Computed values

DFT-HSE06 predicts that TlBiSe2 [R-3m] has an assured hole Fermi surface complexity factor (HSE06) of 0.8, an assured hole density-of-states effective mass (HSE06) of 0.16 m₀, an electron Fermi-surface complexity factor calculated with the HSE06 hybrid functional of 0.8, a HSE06 electron effective mass along the lightest direction of 0.14 m₀, a m_e* (HSE06, heaviest direction) of 0.16 m₀ and a minimum same-k energy spacing from the lowest conduction band to the next near the conduction band minimum in HSE06 of 1.54 eV.

DFT-HSE06 gives Tl6Ge2O7 [P-3] an assured hole Fermi surface complexity factor (HSE06) of 2.1, an assured hole density-of-states effective mass (HSE06) of 1.85 m₀, an electron Fermi-surface complexity factor calculated with the HSE06 hybrid functional of 1.1, a HSE06 electron effective mass along the lightest direction of 0.33 m₀, a m_e* (HSE06, heaviest direction) of 0.81 m₀ and a minimum same-k energy spacing from the lowest conduction band to the next near the conduction band minimum in HSE06 of 0.33 eV.